Simulation summary

Q: What does PBEsol on HSE06 geometries give for Y on a lattice site in diamond cubic silicon [Fd-3m] (charge 0, spin 1/2, about C1 symmetry, nucleus: Si with 3 Si at 2.32 to 2.35 Å and 1 Y at 2.80 Å, part of the defect and with the most spin) (remark: sensitive to the k-mesh; rough, as it's sensitive to the k-mesh; the isotropic part lacks core polarization)?
A: The ²⁹Si Fermi contact term is -135 MHz and the axial component b of the ²⁹Si hyperfine tensor (A∥ = a + 2b) is -17.9 MHz.

Q: What does r2SCAN meta-GGA give for the H interstitial in hafnium [P6_3/mmc] (most favorable position, H 4-fold coordinated by Hf)?
A: The smallest ħω of the three localized H modes in a rigid host lattice is 142 meV, the H LVM energy (middle of 3 modes, fixed host) is 164 meV and the energy of the highest of the three local vibrational modes of H in a frozen host lattice is 164 meV.

Q: What does rev-vdW-DF2 give for adsorbed H atom on O-precovered Ru(10-15), O precoverage 13.3 × 10¹⁴ cm⁻² (slab cell with a surface area of 1.35 nm²) (remark: the layer rearranges into a higher form than its reference, and a lower one may exist; the search may have missed a lower arrangement of the layer)?
A: The d_min(H–Ru), adsorbate H to surface Ru is 1.74 Å.

Q: What does HSE06 hybrid DFT give for t-phase ZrO2 (space group P42/nmc) with 6.25 cation% Ga and 6.25 cation% Nb (fully relaxed, single Zr28Ga2Nb2O64 SQS) (remark: not checked against measurements; the tetragonal cell is distorted, and is tetragonal only on average; the cell is held, and may deform if free)?
A: The ε∞ (mean) is 4.70.